Computed values

cesium manganese trichloride (CsMnCl3) (space group #221), neutral Cs monovacancy (VCs), 40-atom supercell, referenced to the pure elements | PET-OMat-S (machine-learned potential) | E_f 3.39 eV
WMo3Se5Te3 (space group #6), neutral Se antisite on the Te site (SeTe) (site 3 of 3), 24-atom supercell, referenced to the pure elements | GGA-PBEsol (remark: doubtful: it includes the strain energy of another functional's geometry) | E_f -0.59 eV